{"compound": "β-Si3N4 (0001) surface without adsorbates", "system": "C atom (in C5MoO5; bonded to O and Mo, and to N of the surface; C-O 1.27 Å, C-Mo 2.06 Å, C-surface N 1.44 Å) of reacted Mo(CO)6 (split into C5MoO5 (on N and Si) and CO (on N and Si)), surface coverage 0.67 nm⁻²", "method": "r²SCAN ΔSCF on r²SCAN+rVV10 geometries", "remark": "not checked against measurements; the surface is metastable, as it has a lower form; other products may be lower", "initial-state part of the C 1s shift (relative to C bonded to O and Mo in gaseous hexacarbonylmolybdenum) [eV]": 1.25}
{"compound": "substitutional Ta on Si sites at the (112)[1-10] symmetric tilt grain boundary of C11b-WSi2", "system": "A = 0.82 nm² per solute", "method": "RPBE", "remark": "not checked against measurements", "Rice-Wang change in work of separation per solute atom, solute left in its as-cleaved position (negative if embrittling) [eV]": 0.53}
{"compound": "cubic yttrium(III) oxide", "space_group": "Ia-3", "system": "F_O-F_O, charge +1, spin 1/2, about C1 symmetry, nucleus: F with 4 Y at 2.29 to 2.42 Å, part of the defect, 2.42 Å from the atom with the most spin", "method": "PBEsol on HSE06 geometries", "remark": "this charge is never the stable one; in a test radical the isotropic part was over 25% off the all-electron value", "isotropic ¹⁹F hyperfine coupling constant [MHz]": 192, "¹⁹F dipolar hyperfine coupling T (A∥ = A_iso + 2T) [MHz]": 22.3}
{"compound": "α-stannous oxide", "system": "V_O-N_O, charge +1, atom: N with 4 Sn at 2.15 to 2.24 Å, part of the defect", "method": "PBEsol ΔSCF on r²SCAN geometries", "remark": "such values missed their lab check", "N 1s binding energy minus that of nitrogen substituting for oxygen in charge state -1 [eV]": 0.59}
{"compound": "gas-phase protolysis ScCp2Cl + CH3OH → Sc(CH3O)CpCl + CpH", "method": "transition-state theory with Eckart tunneling on PBE0-D3(BJ)//ωB97X-D3(BJ)", "remark": "the same calculation in ωB97M-V missed its lab check on rates", "common logarithm of the high-pressure limiting rate coefficient in cm³ molecule⁻¹ s⁻¹ at 100 °C": -18.6, "common logarithm of the high-pressure limiting rate coefficient in cm³ molecule⁻¹ s⁻¹ at 200 °C": -17.9, "common logarithm of the high-pressure limiting rate coefficient in cm³ molecule⁻¹ s⁻¹ at 300 °C": -17.3, "common logarithm of the high-pressure limiting rate coefficient in cm³ molecule⁻¹ s⁻¹ at 400 °C": -16.9}
{"compound": "clean (100) surface of TiN", "system": "I atom (in H2ISi; bonded to Si, and to Ti of the surface) of the adsorbed product of the step SiH2I2 → SiH2I* + I*, surface coverage 0.86 nm⁻²", "method": "r²SCAN ΔSCF on r²SCAN+rVV10 geometries", "remark": "its lab check passed, but had no case like this; the program warned about the relaxation's electronic state; the product may have lower forms", "EB(I 3d5/2) (EF = 0, calibrated to one experimental line) [eV]": 620.25}
{"compound": "amorphous oxide of Ga and Zn in the atomic ratio 2:1", "system": "O atom (neighbours Ga at 1.86 Å (which has 4 O), Ga at 1.89 Å (4 O), Ga at 2.00 Å (4 O); 2.58 Å from the defect) at an O vacancy holding one H (charge +1; as H on metal; the missing O was bonded to 2 Ga and 1 Zn; nearest metals Ga at 1.7 Å, Zn at 1.8 Å, Ga at 3.0 Å, Zn at 3.3 Å and Ga at 3.5 Å)", "method": "r²SCAN ΔSCF", "remark": "not checked against measurements; a learned potential made the glass; without the cell's charged background, about 0.2 eV higher per unit of positive charge", "O 1s XPS binding energy shift vs. the mean over O atoms in the defect-free film [eV]": 0.19}
{"compound": "alpha-quartz silicon dioxide", "space_group": "P3221", "system": "Mg_Si-Hf_Si, charge -1, spin 1/2, about C1 symmetry, nucleus: Si with 4 O at 1.61 to 1.62 Å, 3.14 Å from the atom with the most spin", "method": "PBEsol on HSE06 geometries", "remark": "HSE06, which gave the structure, may spread the hole too far; the isotropic part lacks core polarization", "²⁹Si isotropic hf coupling (Axx + Ayy + Azz)/3 [MHz]": 0.41, "axial spin-dipolar term b of the ²⁹Si A-tensor (A∥ = a_iso + 2b) [MHz]": -0.39}
{"compound": "sphalerite zinc telluride", "system": "V_Te-N_Te, charge +1, Cs symmetry, local vibrational mode: the 6th highest of 6 found about its light atoms, mostly of atoms other than the defect's N, in a phonon gap", "method": "r2SCAN meta-GGA", "remark": "the structure may be metastable in r2SCAN; further local modes may be missing", "fraction of the mode's kinetic energy on a Zn atom 1.99 Å from the defect's N atom (larger fraction of 2 such atoms)": 0.19, "fraction of the mode's kinetic energy on a Zn atom 1.99 Å from the defect's N atom (smaller fraction of 2 such atoms)": 0.18, "fraction of the mode's kinetic energy on a Zn atom 1.93 Å from the defect's N atom": 0.07, "fraction of the mode's kinetic energy on a Zn atom 2.01 Å from the defect's N atom": 0.04, "mode kinetic energy fraction on the defect N": 0.02}
{"compound": "oxygen vacancy with added hydrogen near the interface between HfO2 and (001) silicon", "system": "2.7 Å into amorphous HfO2 from interface 1, the upper Si(001) face against HfO2", "method": "HSE06 hybrid DFT", "remark": "one site in one model; a nearby site is lower; a lower state of another sort isn't counted; a lower structure may be missing; not checked against measurements", "energy of passivation with H2 molecules as the source or sink of atoms (EF midway between the Si VBM and CBM, negative if exothermic) [eV]": -0.27}
{"compound": "hydrogen-covered silicon (111) surface", "system": "reaction Si(SiH3)4(g) + H* → Si(SiH3)3* + SiH4(g) (exchange with a surface group; the two bonds swap partners) at a surface Si atom, surface supercell of 1.15 nm²", "method": "RPBE//r²SCAN+rVV10", "remark": "not checked against measurements", "precursor-state adsorption energy before reaction (negative = bound) [eV]": 0.28, "net reaction energy including product desorption, from separated reactants to separated products [eV]": 0.40, "reaction energy ΔE, separated reactants → adsorbed products (before desorption) [eV]": 0.68, "desorption energy of the volatile product [eV]": -0.28}
{"compound": "2H-molybdenum diselenide", "system": "Gd_Mo center", "method": "DD-RSH-CAM", "remark": "a charge may not be stable; this method missed its lab check; 4f levels left out", "(-2/-3) triple acceptor level above the valence band [eV]": 1.30, "(-2/-3) triple acceptor level below the conduction band [eV]": 0.09}